Relaxed structures from a DFT study of one He atom in amorphous CaMgSi2O6

They can include metastable forms, forms that only their symmetry keeps from distorting, and reference structures, such as a clean host or a free molecule. Many lattices were held, and may come from another functional. Learned potentials proposed many of the starting structures, and made any amorphous part.

A cell of the film with one added He (11 Ca, 1 He, 11 Mg, 66 O and 22 Si atoms), relaxed in r2SCAN+rVV10:
111
Lattice="10.9165 -0.1221 -0.0619 -0.1246 11.3665 -0.1936 -0.0607 -0.1931 11.0046" pbc="T T T"
Mg 10.438 2.598 0.044
O 2.214 9.875 -0.043
Mg 2.407 7.923 0.222
O 8.137 8.452 0.246
O 9.067 5.849 0.408
Ca 9.698 10.29 0.475
O 9.164 1.237 0.631
O 3.758 0.655 0.926
Si 7.585 1.161 0.937
Ca 2.569 2.771 1.067
O 4.572 3.805 1.139
Si 8.459 7.124 1.137
Ca 5.857 8.522 1.139
Si 2.542 10.885 1.169
O 6.901 2.57 1.337
O 4.038 7.056 1.411
Ca 0.237 5.829 1.563
O 10.776 3.46 1.85
O 1.264 0.25 1.906
O 7.258 0.017 2.026
O 7.134 6.902 2.003
O 1.619 7.596 1.969
Si 5.709 3.343 2.124
O 9.732 7.431 2.191
O 3.161 10.112 2.453
Si 2.941 6.886 2.612
O 9.774 10.003 2.805
Ca 5.173 -0.058 2.948
O 6.448 4.529 2.971
O 2.53 5.403 3.051
O 2.113 2.297 3.292
O 5.102 2.321 3.299
Si 10.265 3.011 3.316
O 5.822 8.959 3.333
Si 1.209 0.967 3.423
Si 9.916 8.525 3.381
O 10.54 1.383 3.518
O 8.644 3.147 3.536
Mg 7.05 7.047 3.899
O 3.375 7.875 3.908
Mg 1.922 9.415 3.934
Ca 8.539 0.291 4.012
Mg 2.051 3.995 4.233
Si 7.509 4.155 4.154
O 0.289 8.3 4.346
O 8.604 8.231 4.373
Si 4.739 8.604 4.459
O 1.593 -0.031 4.609
O 0.074 3.898 4.603
O 6.371 0.703 4.797
O 8.026 5.512 4.829
Si 5.549 2.1 4.902
O 6.6 3.305 5.2
O 5.484 7.323 5.259
O 4.557 9.892 5.4
O 8.095 10.355 5.834
O 4.314 1.941 5.892
Si 8.629 8.834 5.911
O 0.984 6.524 6.034
O 1.961 9.148 5.952
O 2.424 4.22 6.113
Mg 6.174 10.822 6.089
O 8.96 1.92 6.224
Si 0.72 8.19 6.206
Mg 10.62 3.258 6.414
O 10.173 8.92 6.418
Ca 2.798 11.101 6.45
Si 2.119 5.645 6.818
Mg 8.295 5.911 6.792
O 3.532 6.45 6.842
Si 5.095 6.796 6.766
O 7.787 7.815 6.781
O 6.137 5.556 7.018
Mg 3.501 3.008 7.31
Ca 9.985 0.031 7.385
Si 8.224 2.678 7.451
O 8.998 4.136 7.525
O 0.583 2.199 7.681
O 6.654 3.035 7.726
O 5.357 7.947 7.877
O 0.876 7.997 7.978
O 6.272 0.105 8.086
Si 6.005 4.431 8.269
O 1.529 5.131 8.255
O 1.067 -0.156 8.397
O 3.046 1.502 8.499
O 3.427 9.771 8.455
O 4.452 4.213 8.552
O 9.388 6.685 8.601
O 8.496 1.627 8.719
Si 1.434 1.394 8.808
O 8.446 10.463 8.915
Ca 7.539 8.389 9.044
Si 7.523 0.311 9.081
Si 10.715 7.47 9.097
Si 4.349 8.576 9.054
Mg 1.501 9.629 9.083
O 6.834 5.092 9.476
Mg 8.843 5.02 9.608
O 3.551 7.358 9.735
Ca 4.565 0.133 9.797
Si 1.031 5.004 9.789
O 10.574 4.057 9.934
O 10.6 8.848 9.891
He 5.203 2.37 10.059
O 5.445 9.236 10.064
O 0.682 6.606 10.212
O 1.086 1.728 10.355
O 6.784 0.575 10.518
Ca 4.329 5.287 10.676
O 2.125 4.609 10.889

A cell of the film with one added He (11 Ca, 1 He, 11 Mg, 66 O and 22 Si atoms), relaxed in r2SCAN+rVV10:
111
Lattice="10.9165 -0.1221 -0.0619 -0.1246 11.3665 -0.1936 -0.0607 -0.1931 11.0046" pbc="T T T"
O 2.151 4.822 -0.089
Mg 10.42 2.609 0.037
O 2.17 9.883 -0.035
Mg 2.374 7.935 0.224
O 8.112 8.433 0.245
O 9.048 5.835 0.425
Ca 9.636 10.294 0.457
O 9.139 1.248 0.599
O 3.734 0.658 0.921
Si 7.562 1.184 0.914
Ca 2.537 2.773 1.076
O 4.564 3.771 1.102
Si 8.434 7.111 1.145
Ca 5.822 8.506 1.132
Si 2.514 10.894 1.17
O 6.913 2.586 1.371
O 4.002 7.046 1.422
Ca 0.227 5.836 1.593
O 10.763 3.458 1.842
O 1.248 0.278 1.909
O 7.242 0.011 1.977
O 7.106 6.9 2.009
O 1.588 7.639 1.977
Si 5.691 3.342 2.116
O 9.701 7.423 2.206
O 3.135 10.122 2.454
Si 2.897 6.902 2.616
O 9.75 10.003 2.794
Ca 5.157 -0.057 2.917
O 6.412 4.536 2.965
O 2.443 5.424 3.038
O 2.089 2.314 3.311
O 5.072 2.324 3.29
Si 10.241 3.021 3.308
O 5.79 8.958 3.33
Si 1.186 0.982 3.43
Si 9.89 8.529 3.382
O 10.514 1.393 3.518
O 8.624 3.171 3.519
Mg 7.021 7.066 3.903
O 3.347 7.874 3.918
Mg 1.891 9.423 3.93
Ca 8.518 0.291 3.999
Si 7.483 4.165 4.142
Mg 2.008 4.015 4.241
O 8.576 8.247 4.378
O 0.259 8.308 4.355
Si 4.71 8.613 4.462
O 1.563 -0.023 4.612
O 0.042 3.917 4.593
He 4.515 4.899 4.717
O 6.347 0.697 4.774
O 7.984 5.523 4.829
Si 5.532 2.097 4.889
O 6.593 3.293 5.185
O 5.46 7.344 5.276
O 4.528 9.904 5.399
O 8.072 10.365 5.842
O 4.303 1.952 5.889
Si 8.604 8.843 5.917
O 0.957 6.532 6.046
O 1.937 9.155 5.953
O 2.368 4.222 6.131
Mg 6.148 10.831 6.08
O 8.947 1.928 6.201
Si 0.695 8.2 6.213
Mg 10.608 3.272 6.404
O 10.147 8.927 6.429
Ca 2.772 11.107 6.449
Si 2.09 5.654 6.834
Mg 8.266 5.916 6.793
Si 5.07 6.813 6.783
O 7.762 7.822 6.786
O 3.511 6.446 6.853
O 6.099 5.563 7.039
Mg 3.483 3.014 7.307
Ca 9.953 0.045 7.393
Si 8.213 2.688 7.426
O 8.986 4.145 7.507
O 0.551 2.209 7.681
O 6.645 3.043 7.713
O 5.33 7.97 7.886
O 0.859 8.007 7.985
O 6.245 0.12 8.072
Si 5.99 4.423 8.285
O 1.528 5.154 8.282
O 1.039 -0.144 8.395
O 3.018 1.513 8.487
O 3.405 9.8 8.472
O 4.444 4.172 8.586
O 9.367 6.689 8.603
O 8.485 1.632 8.688
Si 1.406 1.407 8.803
Ca 7.515 8.403 9.048
O 8.396 10.487 8.96
Si 7.486 0.344 9.075
Si 10.689 7.482 9.099
Si 4.333 8.611 9.071
Mg 1.474 9.646 9.089
O 6.822 5.093 9.481
Mg 8.824 5.028 9.616
Ca 4.535 0.201 9.786
Si 1.005 5.022 9.806
O 3.548 7.384 9.757
O 10.552 4.066 9.927
O 10.559 8.867 9.878
O 5.436 9.272 10.073
O 0.653 6.625 10.224
O 1.07 1.742 10.352
O 6.726 0.687 10.488
Ca 4.297 5.281 10.68

A cell of the film with one added He (11 Ca, 1 He, 11 Mg, 66 O and 22 Si atoms), relaxed in r2SCAN+rVV10:
111
Lattice="11.6196 -0.3585 -0.2594 -0.3562 11.3331 -0.1725 -0.2551 -0.1723 10.9692" pbc="T T T"
O 8.669 7.33 -0.202
O 10.855 8.984 -0.153
Si 3.2 5.128 -0.061
Mg 4.064 7.835 -0.071
O 11.105 6.442 0.07
Si 7.542 10.506 0.078
Ca 4.301 0.243 0.33
O 2.317 6.389 0.352
Si 10.145 7.699 0.505
O 2.761 9.293 0.542
O 6.121 11.081 0.518
Ca 10.805 -0.302 0.743
Si 1.647 2.603 0.773
O 4.428 5.055 0.993
O 2.514 1.404 1.348
O 8.409 9.955 1.309
O 8.904 4.766 1.361
Mg 0.835 6.332 1.647
O 8.033 2.237 1.677
O 0.995 3.689 1.813
O 9.869 7.626 2.105
O 4.183 7.979 2.1
Si 2.723 8.842 2.117
Si 8.059 3.761 2.298
O 6.453 4.123 2.266
Mg 6.912 0.759 2.35
Si 4.974 4.621 2.442
O 5.026 1.044 2.601
O 1.516 7.884 2.596
Mg 8.258 8.618 2.648
O 6.725 7.577 2.796
Mg 2.212 0.414 3.009
O 0.271 0.476 2.964
Mg 9.563 5.815 2.97
O 4.02 3.488 3.077
O 2.819 10.092 3.13
O -0.145 5.523 3.201
Si 5.239 7.413 3.237
Si 0.326 3.978 3.278
O 10.906 2.46 3.396
O 4.871 5.836 3.533
Si 4.53 2.079 3.728
O 6.711 10.923 3.736
O 8.582 4.168 3.783
Si 11.146 0.904 3.916
O 9.634 0.339 4.068
O 3.239 1.339 4.417
O 1.517 3.922 4.391
O 8.567 9.25 4.528
O 4.773 8.193 4.619
Ca 4.483 10.673 4.609
Si 8.069 10.851 4.597
Ca 0.541 7.748 4.651
O 9.813 6.847 4.772
O 5.649 2.37 4.856
O 0.429 1.224 5.512
Si 9.581 8.294 5.47
O 10.988 9.033 5.614
Ca 5.588 4.556 5.83
Si 1.509 4.789 5.784
O 1.865 6.34 5.784
Mg 2.172 2.05 5.855
Ca 9.054 4.692 5.91
O 7.246 6.121 6.023
O 8.13 0.096 6.224
He 9.866 2.242 6.21
Si 4.68 7.891 6.238
Mg 6.702 1.48 6.306
O -0.012 4.605 6.414
O 2.567 3.908 6.647
O 3.437 8.897 6.63
O 7.467 3.304 6.835
O 4.477 6.405 6.777
O 6.113 8.464 6.81
O 5.168 0.356 6.901
O 8.732 8.206 6.896
Si 7.322 7.358 7.002
Ca 0.151 11.113 7.174
O 2.657 0.965 7.469
Mg 2.804 6.159 7.825
O 5.288 3.736 7.995
O 9.981 4.955 8.032
Si 4.118 0.483 8.126
Si -0.136 4.841 8.072
Si 2.789 9.118 8.154
O 1.219 9.386 8.18
Si 6.79 3.136 8.322
Ca 8.448 -0.295 8.351
O 10.609 0.541 8.43
Ca 3.105 3.065 8.645
O 0.995 5.87 8.56
O 7.176 6.815 8.553
O 7.116 1.589 8.7
O 0.211 3.328 8.7
O 3.632 10.363 8.765
O 3.087 7.789 9.022
Si 10.895 1.888 9.272
Mg 5.601 5.301 9.34
O 4.314 1.414 9.438
O 3.632 5.178 9.469
O 7.142 4.003 9.674
O 7.106 9.226 9.802
O 9.669 2.652 9.945
Ca 0.74 7.847 9.907
Si 7.061 7.605 9.997
Ca 9.187 4.867 10.156
O 5.663 7.027 10.527
O 8.604 0.129 10.567
Mg 7.942 2.016 10.588
O 0.238 1.735 10.818
O 2.259 3.468 10.802

A cell of the film with one added He (11 Ca, 1 He, 11 Mg, 66 O and 22 Si atoms), relaxed in r2SCAN+rVV10:
111
Lattice="11.6196 -0.3585 -0.2594 -0.3562 11.3331 -0.1725 -0.2551 -0.1723 10.9692" pbc="T T T"
O 8.669 7.336 -0.201
Si 3.217 5.128 -0.063
Mg 4.063 7.833 -0.074
O 10.856 8.987 -0.146
O 11.106 6.445 0.073
Si 7.541 10.512 0.082
Ca 4.298 0.234 0.307
O 2.323 6.384 0.342
He 5.499 2.669 0.439
Si 10.146 7.702 0.51
O 2.76 9.296 0.537
O 6.12 11.093 0.514
Ca 10.807 -0.303 0.756
Si 1.662 2.604 0.774
O 4.443 5.077 0.996
O 2.523 1.398 1.345
O 8.396 9.953 1.318
O 8.905 4.767 1.369
Mg 0.842 6.322 1.639
O 8.011 2.25 1.69
O 1.017 3.697 1.813
O 9.866 7.627 2.108
O 4.182 7.988 2.098
Si 2.718 8.842 2.111
Si 8.06 3.77 2.316
O 6.464 4.167 2.317
Mg 6.908 0.754 2.359
Si 4.971 4.635 2.45
O 5.021 1.014 2.629
O 1.515 7.877 2.585
Mg 8.249 8.608 2.651
O 6.716 7.566 2.808
Mg 2.212 0.413 3.006
O 0.272 0.474 2.976
O 4.021 3.477 3.044
Mg 9.575 5.816 2.976
O 2.802 10.086 3.132
O -0.137 5.523 3.198
Si 5.226 7.414 3.241
Si 0.331 3.978 3.273
O 10.906 2.46 3.371
O 4.836 5.843 3.545
Si 4.521 2.078 3.726
O 8.606 4.166 3.794
O 6.707 10.927 3.752
Si 11.137 0.912 3.915
O 9.623 0.347 4.049
O 3.222 1.352 4.414
O 1.51 3.914 4.398
O 8.571 9.255 4.525
Ca 0.548 7.76 4.645
O 4.763 8.199 4.619
Ca 4.478 10.674 4.59
Si 8.073 10.855 4.599
O 9.821 6.852 4.772
O 5.636 2.386 4.853
O 0.4 1.244 5.524
Si 9.586 8.299 5.467
O 10.991 9.04 5.61
Mg 2.152 2.058 5.848
Ca 5.596 4.559 5.825
Si 1.495 4.788 5.788
O 1.851 6.337 5.783
Ca 9.064 4.687 5.919
O 7.252 6.119 6.027
O 8.148 0.107 6.227
Si 4.676 7.891 6.237
Mg 6.704 1.479 6.282
O -0.025 4.592 6.421
O 3.423 8.885 6.625
O 2.557 3.912 6.652
O 7.49 3.28 6.836
O 4.479 6.403 6.776
O 6.111 8.464 6.804
O 5.171 0.35 6.881
O 8.734 8.212 6.891
Si 7.325 7.363 6.998
Ca 0.145 11.119 7.174
O 2.65 0.951 7.44
Mg 2.803 6.152 7.821
O 5.301 3.733 7.98
O 9.982 4.96 8.043
Si 4.11 0.47 8.097
Si -0.137 4.841 8.08
Si 2.78 9.11 8.15
O 1.211 9.385 8.184
Si 6.801 3.132 8.322
Ca 8.45 -0.275 8.358
O 10.612 0.549 8.44
Ca 3.112 3.061 8.636
O 0.995 5.872 8.556
O 7.179 6.825 8.551
O 7.114 1.591 8.73
O 0.216 3.335 8.715
O 3.632 10.354 8.747
O 3.08 7.783 9.02
Si 10.898 1.894 9.284
Mg 5.611 5.317 9.31
O 4.299 1.399 9.406
O 3.645 5.173 9.464
O 7.147 4.019 9.662
O 7.11 9.236 9.801
Ca 0.737 7.846 9.906
O 9.674 2.658 9.961
Si 7.064 7.615 9.995
Ca 9.186 4.872 10.164
O 5.663 7.038 10.519
O 8.612 0.134 10.582
Mg 7.949 2.02 10.604
O 0.244 1.741 10.827
O 2.286 3.461 10.806

A cell of the film with one added He (11 Ca, 1 He, 11 Mg, 66 O and 22 Si atoms), relaxed in r2SCAN+rVV10:
111
Lattice="11.6196 -0.3585 -0.2594 -0.3562 11.3331 -0.1725 -0.2551 -0.1723 10.9692" pbc="T T T"
O 8.659 7.32 -0.185
O 10.847 8.976 -0.164
Si 3.195 5.133 -0.058
Mg 4.053 7.833 -0.079
O 11.1 6.436 0.062
Si 7.556 10.507 0.089
Ca 4.311 0.244 0.331
O 2.304 6.395 0.339
Si 10.143 7.693 0.503
O 2.785 9.315 0.534
O 6.136 11.088 0.527
Ca 10.822 -0.309 0.746
Si 1.649 2.602 0.774
O 4.406 5.07 1.015
O 2.52 1.406 1.349
O 8.43 9.966 1.319
O 8.934 4.749 1.371
Mg 0.825 6.348 1.647
O 8.063 2.219 1.689
O 1 3.68 1.822
O 9.88 7.619 2.107
O 4.138 7.941 2.112
Si 2.711 8.858 2.106
O 6.465 4.095 2.195
Si 8.072 3.747 2.295
Mg 6.917 0.761 2.362
Si 5.006 4.622 2.438
O 5.032 1.062 2.601
O 1.458 7.948 2.556
O 6.71 7.649 2.738
Mg 8.282 8.626 2.65
Mg 2.222 0.423 3.014
O 0.279 0.47 2.975
He 2.559 5.678 3.001
Mg 9.566 5.809 2.976
O 4.046 3.513 3.11
O 2.834 10.101 3.127
O -0.143 5.514 3.205
Si 5.247 7.428 3.222
Si 0.311 3.964 3.278
O 10.882 2.448 3.376
O 4.973 5.835 3.536
Si 4.543 2.088 3.738
O 8.554 4.176 3.788
O 6.703 10.937 3.758
Si 11.139 0.901 3.917
O 9.632 0.322 4.063
O 3.245 1.353 4.423
O 1.482 3.879 4.415
O 8.551 9.245 4.538
Ca 0.522 7.777 4.634
O 4.785 8.197 4.61
Ca 4.484 10.677 4.619
Si 8.067 10.85 4.606
O 9.807 6.852 4.776
O 5.666 2.367 4.864
O 0.414 1.237 5.518
Si 9.571 8.296 5.48
O 10.974 9.043 5.616
O 1.828 6.335 5.744
Mg 2.159 2.07 5.848
Ca 5.607 4.555 5.823
Si 1.475 4.786 5.785
Ca 9.06 4.686 5.918
O 7.254 6.118 6.037
O 8.148 0.099 6.236
Si 4.678 7.887 6.227
Mg 6.716 1.474 6.311
O -0.044 4.593 6.42
O 3.434 8.895 6.616
O 2.544 3.931 6.663
O 4.462 6.397 6.746
O 7.494 3.289 6.849
O 6.106 8.454 6.817
O 5.173 0.356 6.902
O 8.727 8.208 6.908
Si 7.319 7.355 7.016
Ca 0.15 11.122 7.17
O 2.66 0.975 7.459
Mg 2.806 6.141 7.815
O 5.302 3.737 7.991
O 9.978 4.968 8.046
Si 4.116 0.483 8.121
Si -0.145 4.841 8.08
Si 2.785 9.114 8.142
O 1.215 9.381 8.166
Si 6.799 3.128 8.331
Ca 8.457 -0.3 8.358
O 10.615 0.542 8.431
O 0.994 5.871 8.543
Ca 3.108 3.066 8.645
O 7.169 6.813 8.566
O 7.115 1.58 8.713
O 0.209 3.335 8.713
O 3.625 10.362 8.754
O 3.084 7.783 9.008
Si 10.894 1.888 9.277
O 4.311 1.412 9.436
Mg 5.606 5.292 9.351
O 3.637 5.176 9.475
O 7.142 3.995 9.686
O 7.107 9.221 9.82
O 9.667 2.648 9.948
Ca 0.728 7.836 9.886
Si 7.054 7.601 10.013
Ca 9.183 4.861 10.163
O 5.653 7.022 10.535
O 8.62 0.122 10.567
Mg 7.946 2.002 10.597
O 0.238 1.735 10.822
O 2.258 3.47 10.804

A cell of the film with one added He (11 Ca, 1 He, 11 Mg, 66 O and 22 Si atoms), relaxed in r2SCAN+rVV10:
111
Lattice="11.6196 -0.3585 -0.2594 -0.3562 11.3331 -0.1725 -0.2551 -0.1723 10.9692" pbc="T T T"
O 8.67 7.313 -0.194
Si 3.2 5.106 -0.057
Mg 4.062 7.807 -0.079
O 10.854 8.97 -0.138
O 11.109 6.427 0.083
Si 7.541 10.487 0.096
Ca 4.3 0.221 0.336
O 2.322 6.368 0.363
Si 10.146 7.683 0.517
O 2.743 9.255 0.517
O 6.12 11.065 0.535
Ca 10.803 -0.32 0.774
Si 1.643 2.592 0.776
O 4.43 5.015 0.994
O 2.515 1.394 1.345
O 8.406 9.934 1.327
O 8.893 4.753 1.377
O 8.028 2.223 1.691
Mg 0.841 6.324 1.661
O 1.006 3.683 1.823
O 9.871 7.607 2.118
O 4.183 7.962 2.084
Si 2.726 8.829 2.098
Si 8.053 3.744 2.315
O 6.447 4.103 2.297
Mg 6.907 0.748 2.364
Si 4.965 4.602 2.453
O 5.024 1.042 2.614
O 1.521 7.883 2.609
Mg 8.258 8.594 2.663
O 6.719 7.563 2.805
Mg 2.221 0.409 3.002
O 0.281 0.458 2.998
Mg 9.558 5.796 2.983
O 4.008 3.478 3.1
O 2.857 10.101 3.074
O -0.145 5.511 3.211
Si 5.228 7.401 3.233
Si 0.324 3.964 3.284
O 10.901 2.444 3.386
O 4.856 5.827 3.531
Si 4.523 2.068 3.745
O 8.585 4.147 3.797
O 6.706 10.921 3.757
Si 11.141 0.898 3.934
O 9.629 0.324 4.067
O 3.229 1.325 4.43
O 1.504 3.9 4.408
O 8.556 9.236 4.539
O 4.756 8.181 4.612
Ca 4.489 10.659 4.603
Si 8.07 10.84 4.609
Ca 0.516 7.726 4.655
O 9.797 6.832 4.782
O 5.641 2.354 4.874
He 1.7 10.317 5.378
O 0.4 1.237 5.545
Si 9.565 8.277 5.485
O 10.969 9.013 5.636
Ca 5.591 4.536 5.835
Si 1.488 4.77 5.799
O 1.834 6.322 5.793
Mg 2.159 2.042 5.868
Ca 9.058 4.665 5.926
O 7.246 6.092 6.039
O 8.143 0.084 6.239
Si 4.671 7.869 6.232
Mg 6.705 1.457 6.313
O -0.033 4.574 6.431
O 3.435 8.875 6.635
O 2.553 3.899 6.664
O 7.487 3.268 6.85
O 4.463 6.379 6.759
O 6.103 8.436 6.806
O 5.166 0.335 6.906
O 8.718 8.187 6.909
Si 7.312 7.333 7.012
Ca 0.136 11.103 7.193
O 2.657 0.957 7.481
Mg 2.8 6.132 7.825
O 5.3 3.717 7.998
Si 4.117 0.464 8.133
Si -0.144 4.822 8.091
O 9.976 4.946 8.052
Si 2.788 9.097 8.158
O 1.219 9.37 8.185
Si 6.798 3.111 8.334
Ca 8.444 -0.312 8.368
O 10.601 0.525 8.448
O 0.992 5.848 8.568
O 7.164 6.798 8.565
O 7.111 1.565 8.721
Ca 3.113 3.045 8.65
O 0.201 3.313 8.723
O 3.631 10.343 8.769
O 3.086 7.764 9.017
Si 10.883 1.872 9.29
O 4.317 1.393 9.447
Mg 5.606 5.275 9.355
O 3.635 5.16 9.474
O 7.143 3.981 9.686
O 7.1 9.207 9.82
Ca 0.741 7.833 9.914
O 9.658 2.635 9.962
Si 7.059 7.585 10.011
Ca 9.185 4.849 10.174
O 5.663 7.001 10.543
O 8.605 0.108 10.586
Mg 7.934 1.993 10.605
O 0.223 1.721 10.84
O 2.249 3.451 10.797

A cell of the film with one added He (11 Ca, 1 He, 11 Mg, 66 O and 22 Si atoms), relaxed in r2SCAN+rVV10:
111
Lattice="11.6196 -0.3585 -0.2594 -0.3562 11.3331 -0.1725 -0.2551 -0.1723 10.9692" pbc="T T T"
O 8.714 7.344 -0.242
Si 3.234 5.129 -0.084
Mg 4.109 7.84 -0.09
O 10.903 8.998 -0.128
O 11.141 6.448 0.059
Si 7.562 10.511 0.055
Ca 4.322 0.254 0.307
O 2.355 6.388 0.341
Si 10.181 7.705 0.496
O 2.776 9.287 0.514
O 6.14 11.084 0.493
Ca 10.823 -0.291 0.741
Si 1.673 2.612 0.757
O 4.474 5.052 0.957
O 2.537 1.412 1.334
O 8.923 4.769 1.344
O 8.421 9.956 1.29
Mg 0.867 6.321 1.633
O 8.052 2.241 1.658
O 1.026 3.709 1.792
O 9.882 7.621 2.09
O 4.208 7.987 2.068
Si 2.743 8.842 2.091
Mg 6.928 0.763 2.327
Si 8.082 3.762 2.284
O 6.477 4.126 2.267
Si 4.996 4.622 2.417
O 5.043 1.047 2.577
O 1.542 7.882 2.577
Mg 8.273 8.613 2.62
O 6.739 7.579 2.79
Mg 2.23 0.416 2.988
O 0.293 0.481 2.959
O 4.033 3.489 3.04
Mg 9.584 5.815 2.955
O 2.841 10.096 3.099
O -0.121 5.53 3.19
Si 5.249 7.415 3.215
Si 0.351 3.986 3.259
O 10.93 2.468 3.364
O 4.875 5.839 3.504
Si 4.544 2.084 3.7
O 6.723 10.945 3.727
O 8.614 4.165 3.766
Si 11.162 0.919 3.901
O 9.645 0.363 4.031
O 3.255 1.344 4.394
O 1.539 3.922 4.374
O 8.597 9.27 4.481
Ca 0.554 7.751 4.631
O 4.766 8.194 4.589
Ca 4.498 10.678 4.588
Si 8.092 10.867 4.569
O 5.661 2.382 4.828
O 9.825 6.857 4.752
Si 9.59 8.309 5.437
O 0.433 1.242 5.506
O 11 9.037 5.605
Mg 2.188 2.054 5.834
Ca 5.598 4.557 5.811
Si 1.522 4.787 5.768
O 1.867 6.34 5.767
Ca 9.073 4.69 5.895
O 7.253 6.12 5.997
O 8.168 0.108 6.201
Si 4.673 7.89 6.208
Mg 6.731 1.485 6.261
O 0.003 4.588 6.4
O 2.588 3.911 6.628
O 3.432 8.898 6.604
O 4.477 6.402 6.743
O 7.502 3.29 6.811
O 8.71 8.238 6.84
O 6.103 8.464 6.78
O 5.2 0.365 6.875
Si 7.319 7.367 6.964
Ca 0.173 11.119 7.161
O 2.687 0.964 7.442
Mg 2.815 6.163 7.81
O 5.322 3.738 7.973
O 9.995 4.929 8.014
Si 4.149 0.487 8.1
Si -0.116 4.835 8.059
Si 2.813 9.126 8.139
O 1.247 9.405 8.189
Ca 8.473 -0.28 8.329
Si 6.823 3.135 8.301
O 10.636 0.546 8.418
He 10.505 7.57 8.357
O 1.007 5.874 8.545
O 7.2 6.83 8.519
Ca 3.128 3.067 8.622
O 7.142 1.592 8.695
O 0.245 3.329 8.694
O 3.675 10.365 8.737
O 3.12 7.795 9.004
Si 10.922 1.892 9.261
Mg 5.631 5.298 9.326
O 4.337 1.418 9.414
O 3.657 5.182 9.442
O 7.177 4.012 9.647
O 7.132 9.234 9.776
O 9.698 2.655 9.938
Ca 0.807 7.872 9.94
Si 7.098 7.612 9.967
Ca 9.221 4.871 10.143
O 5.704 7.028 10.508
O 8.628 0.134 10.551
Mg 7.968 2.021 10.572
O 0.262 1.74 10.81
O 2.291 3.47 10.784

A cell of the film with one added He (11 Ca, 1 He, 11 Mg, 66 O and 22 Si atoms), relaxed in r2SCAN+rVV10:
111
Lattice="11.3417 0.0583 -0.0008 0.0587 11.3937 -0.252 0.0014 -0.2526 11.0166" pbc="T T T"
Ca 4.494 11.065 -0.201
Si 7.01 3.843 0.288
O 0.449 4.945 0.38
O 3.639 2.125 0.508
O 3.296 9.182 0.489
Ca 9.737 6.071 0.678
Ca 11.189 1.501 0.929
O 7.46 6.773 0.943
Si 4.085 7.8 0.884
Ca 8.103 0.082 1.025
O 10.793 8.413 0.984
O 5.631 3.729 1.109
O 8.252 4.251 1.328
Si 4.348 2.964 1.749
O 5.432 8.305 1.819
O 3.137 7.049 1.941
Ca 1.443 8.993 1.912
O 9.165 1.866 1.981
Mg 1.492 4.459 1.99
O 0.382 11.119 2.075
Si 6.928 7.579 2.194
O 3.39 4.058 2.411
O 0.545 2.864 2.509
O 4.782 1.639 2.627
Si 8.589 3.218 2.566
O 7.983 8.717 2.592
Mg 9.915 8.501 2.737
O 6.903 0.017 2.931
O 10.056 6.483 2.902
O 7.175 3.171 3.37
O 6.459 6.685 3.519
Si 5.579 0.614 3.611
O 1.268 5.609 3.553
Mg 3.251 5.916 3.603
Si 11.101 11.311 3.558
O 9.683 3.856 3.658
Mg 4.811 8.849 3.709
O 9.847 10.283 3.685
O 0.381 8.128 3.778
Si 11.068 2.926 3.87
Si 11.321 6.594 3.908
Mg 7.908 10.143 3.947
O 4.811 10.764 3.988
He 2.605 1.6 4.142
O 10.474 1.431 4.289
O 3.564 7.674 4.673
O 0.849 11.083 4.739
Si 6.811 2.875 4.911
O 6.559 8.793 4.91
O 6.014 1.459 4.97
Si 6.74 7.147 5.101
O 0.472 3.272 5.226
O 3.416 5.039 5.412
Mg 9.296 4.906 5.459
O 10.91 6.205 5.46
O 5.839 3.977 5.585
O 7.985 6.345 5.694
O 8.142 2.993 5.793
Ca 0.212 9.236 5.761
O 7.788 11.009 5.805
Mg 5.772 10.553 5.856
Mg 0.425 1.407 6.072
O 5.521 6.773 6.135
Si 4.07 7.521 6.22
Si 4.39 4.168 6.326
Ca 1.344 5.031 6.254
O 3.705 2.681 6.445
O 9.394 8.774 6.388
O 4.455 9.119 6.622
Mg 8.882 1.422 6.706
Si 8.815 10.197 6.826
O 10.106 11.196 6.888
O 4.053 0.108 7.013
O 1.864 9.714 7.228
O 1.725 1.216 7.447
Si 3.278 1.506 7.446
O 3.14 6.994 7.427
Si 3.404 10.125 7.415
O 10.535 2.343 7.452
O 9.344 4.736 7.527
Ca 9.056 7.024 7.7
Ca 7.049 3.965 7.816
O 4.754 4.625 7.835
O 7.939 10.096 8.193
O 7.885 1.868 8.321
Si 10.301 3.679 8.31
O 0.395 4.374 8.643
Ca 0.204 0.053 8.863
O 3.759 1.785 8.986
Mg 3.735 5.805 9.006
O 3.655 10.11 8.987
O 7.263 7.764 9.109
Ca 2.113 8.417 9.277
Si 7.581 9.284 9.562
Si 8.655 1.881 9.73
O 9.588 3.282 9.748
O 1.922 6.244 9.691
O 10.153 7.122 9.694
O 0.187 9.435 9.8
O 6.928 4.57 10.035
Si 1.23 4.849 10.008
O 2.569 3.847 10.058
O 9.609 0.696 10.241
Si 2.749 2.224 10.189
O 1.379 1.425 10.312
Mg 6.529 6.467 10.31
Si 10.404 8.529 10.458
O 8.944 9.33 10.525
O 6.549 10.139 10.454
O 4.617 6.754 10.574
O 7.426 2.063 10.844
